| Compound | Space group | Theory | Result | measured |
|---|---|---|---|---|
| Tl2AlF5·H2O | Cmcm | r2SCAN meta-GGA | density 6.00 g/cm³; energy above competing phases -8 meV/atom; cohesive energy 4.21 eV/atom | - |
| Y-Zn-Sn-Bi compound Y2ZnSnBi | P63/mmc, hexagonal | r2SCAN meta-GGA | density 7.15 g/cm³; energy above competing phases 0 meV/atom; cohesive energy 3.91 eV/atom; states at Fermi level 0.15 per eV per atom | - |
| Rb2Fe5O9 (rubidium iron oxide) | P-3m1, trigonal | r²SCAN+U | density 4.53 g/cm³; energy above competing phases 23 meV/atom; states at Fermi level 0.21 per eV per atom | - |
| Lu2CuPS2 | C2/m | r2SCAN meta-GGA | density 6.92 g/cm³; energy above competing phases 38 meV/atom; cohesive energy 5.32 eV/atom | - |
| H1 Lu1 O1 Se1 | P4/nmm, tetragonal | r²SCAN+rVV10 | density 7.16 g/cm³; cohesive energy 5.19 eV/atom | - |
| Mg-In compound Mg5In | Cm, monoclinic | r2SCAN meta-GGA | density 2.83 g/cm³; energy above competing phases 39 meV/atom; cohesive energy 1.86 eV/atom; states at Fermi level 0.37 per eV per atom | - |
| WCo3B4 | Pm | r2SCAN meta-GGA | density 9.89 g/cm³; cohesive energy 6.07 eV/atom; states at Fermi level 0.382 per eV per atom | - |
| ZnCrF6 (zinc chromium fluoride) | R-3, rhombohedral | r2SCAN meta-GGA | density 4.02 g/cm³; energy above competing phases -38 meV/atom; cohesive energy 3.97 eV/atom | - |
| Ag2Ba3O6 (silver barium oxide) | I4/mmm, tetragonal | r2SCAN meta-GGA | density 6.51 g/cm³; energy above competing phases 94 meV/atom; cohesive energy 4.28 eV/atom; states at Fermi level 0.23 per eV per atom | - |
| CrMoO3 | R-3 | r²SCAN+rVV10 | density 6.51 g/cm³ | - |
| Rb2KInF6 | P21/c | r2SCAN meta-GGA | density 3.89 g/cm³; energy above competing phases -14 meV/atom; cohesive energy 4.00 eV/atom | - |
| H1 Lu2 Nb1 O6 | P1, triclinic | r2SCAN meta-GGA | density 7.43 g/cm³; energy above competing phases 45 meV/atom; cohesive energy 6.59 eV/atom | - |
| Na2ZrCl6 | P321 | r2SCAN meta-GGA | density 2.43 g/cm³; energy above competing phases -35 meV/atom; cohesive energy 3.87 eV/atom | Na2ZrCl6 (P-3m1): density = 2.34 g/cm³ |
| lithium manganese(III) oxide (LiMnO2) | Cm, monoclinic | r2SCAN meta-GGA | density 4.19 g/cm³; energy above competing phases 20 meV/atom; cohesive energy 4.80 eV/atom | LiMnO2 (orthorhombic, Pmmn): density = 4.2 g/cm³ |
| bismuth trifluoride (BiF3) | Ama2, orthorhombic | r2SCAN meta-GGA | density 7.87 g/cm³; energy above competing phases 26 meV/atom; cohesive energy 3.82 eV/atom | BiF3 (phase not stated): density = 8.25 g/cm³ (293 K), cohesive energy = 3.47 eV per atom (heats of formation) |
| Cs2BaBr4 (cesium barium bromide) | I-42d, tetragonal | DFT (PBE) | density 4.16 g/cm³; energy above competing phases 36 meV/atom; cohesive energy 3.23 eV/atom | Cs2BaBr4 (phase not stated): density = 4.4 g/cm³ (Eu-doped) |